- bare monoclinic HfO2(-111), one impact of a neutral 50 eV Xe atom, incident along the normal, aimed at a point 0.1 Å from the highest Hf atom, on a line that passes 1.69 Å from O at the top and 0.10 Å from Hf 0.9 Å below the top, slab at 0 K, depths below the host's highest atom, negative above it: r2SCAN molecular dynamics (remark: one trajectory, not a mean) nearest-neighbor distance of the projectile at t = 45.4 fs 1.77 Å, nearest-neighbor distance of the projectile at t = 81.2 fs 2.94 Å, nearest-neighbor distance of the projectile at t = 110.9 fs 3.19 Å, nearest-neighbor distance of the projectile at t = 139.2 fs 3.49 Å, nearest-neighbor distance of the projectile at t = 167.8 fs 3.95 Å